We ran transition-state theory on rev-vdW-DF2//r2SCAN+rVV10 (no better than guessing on published processes) on the initial uptake of tricarbonyl(trimethylenemethane)ruthenium after the inhibitor pyrrole (100 Pa; a full layer wherever it stays) on clean TiN(100) vs. amorphous Si3N4 (4.3 NH2/nm², 4.3 NH/nm²) (precursor partial pressure 10 Pa) (remark: this method missed its lab check on sticking probabilities; first steps on ideal surfaces, not a film's selectivity; one patch of a glass that a learned potential made; the limits are for a further step that takes 1 s or no time; the slab has a lower form; this approach missed its lab check on selectivity; uptake on Si3N4 is rough; uptake on TiN(100) is rough) and found that its lower limit of lg(r_TiN(100)/r_Si3N4) at 150 °C is -17.1, its lower limit of lg(r_TiN(100)/r_Si3N4) at 250 °C is -14.6, its lower limit of lg(r_TiN(100)/r_Si3N4) at 350 °C is -12.6, its log10(r_TiN(100)/r_Si3N4) upper bound (150 °C) is -6.0, its log10(r_TiN(100)/r_Si3N4) upper bound (250 °C) is -3.9 and its log10(r_TiN(100)/r_Si3N4) upper bound (350 °C) is -3.6.